According to DFT (PBEsol), orthorhombic BaSr2FeO5 (Immm) (remark: doubtful) has a cell volume per atom of 14 Å³ per atom.